| Crystal | System | Theory | Remark | Coverage-induced shift of the transition-state energy from its clean-surface value, both relative to the gas phase [eV] |
|---|---|---|---|---|
| reaction Rh(EtCp)(cod)* → Rh(EtCp)* + cod* on Rh(211) precovered with 11.2 H per nm² | 1.78 nm² cell, cod: 1,5-cyclooctadiene | rev-vdW-DF2 | this method missed its lab check on clean surfaces' barriers; the barrier may be too high, as the path starts above the reactants' lowest state; a lower path, on which other bonds change too, may exist; the clean surface was searched harder than the layer; DFT didn't follow the whole path; the clean surface's value is doubtful; it binds differently on the clean surface | 2.00 |
| N2O* → NO* + N* on acac-precovered Ru(0001) (2.5 acac/nm²) | 1.59 nm² cell, acac: acetylacetonate | RPBE//rev-vdW-DF2 | the clean surface's value is doubtful; the clean surface's cell may differ in width; the top lies below the separated reactants or products | -0.08 |
| reaction Mo(CH2CHCH2)Cp(CO)2* → Mo(CH2CHCH2)(CO)2* + (Cp)* on Mo(321) precovered with 1.8 (Cp) per nm² | surface cell area 1.67 nm² | rev-vdW-DF2 | this method missed its lab check on clean surfaces' barriers; the barrier may be far too high, as the path may not begin at the reactant's lowest pose; a lower path, on which other bonds change too, may exist; the clean surface was searched harder than the layer; only an estimate, as no saddle converged | 4.81 |